At the r2SCAN meta-GGA level, an In atom (with a share of the trapped electrons; neighbours O at 2.16, 2.21, 2.32 and 2.33 Å; nearest metal Zn at 2.73 Å; 1.9 Å from the defect) at an O vacancy (charge 0; the missing O was bonded to 2 In, 1 Ga and 1 Zn; nearest metals In at 1.9 Å, Zn at 2.0 Å, Ga at 2.0 Å, In at 2.1 Å and Zn at 3.3 Å) in non-crystalline InGaZnO4 (remark: not checked against measurements; a learned potential made the glass; with the core hole its sign may differ) shows an initial-state In 1s binding-energy shift (relative to its element's mean in the defect-free film) of 0.67 eV and an initial-state In 1s binding-energy shift (relative to the same atom without the defect) of -0.14 eV.